First-principles data

[HSE06-D3//r²SCAN+rVV10] Mo(CO)6 adsorbed on dried amorphous SiO2, with strained, exposed Si and 1.4 free OH per nm², coverage 0.69 per nm², intact (remark: the same calculation in r2SCAN+rVV10 missed its lab check; one small patch, and a learned potential made the glass; the surface is metastable, as it has a lower form): adsorption energy (negative if bound) = -0.77 eV
[rev-vdW-DF2//r²SCAN+rVV10] bare ruthenium(0001), reaction TiI4 → TiI3* + I*, 1.01 nm² cell (remark: r2SCAN+rVV10 missed its lab check on barriers; a lower path may exist): transition-state energy (relative to the separated reactants) = -5.52 eV